Computed values

monoclinic ordered HgMo$_{0.5}$W$_{0.5}$O$_{4}$ in #5 by HSE06 (remark: doubtful: it includes the strain energy of another functional's geometry) → excess enthalpy over a mechanical mixture of C2/c HgWO$_{4}$ and C2/c HgMoO$_{4}$ -0.368 meV per atom